Computed values

[r²SCAN] amorphous InGaZnO4 of low density (5.53 g/cm³), O atom (bonded to 1 In, 1 Ga and 1 Zn; 3.97 Å from the defect) at interstitial H (charge -1; as a hydroxyl; nearest metals Ga at 2.3 Å, Zn at 2.6 Å, In at 2.8 Å, In at 2.8 Å and Zn at 2.9 Å) (remark: such values missed their lab check; a learned potential made the glass; it may ionize in a larger cell; metals trap two of the electrons, and in HSE06 such forms are almost never as stable as charge +1; includes a lasting rearrangement of the glass): C_Q (e²qQ/h) of ¹⁷O = 3.88 MHz, electric-field-gradient (EFG) asymmetry η = 0.51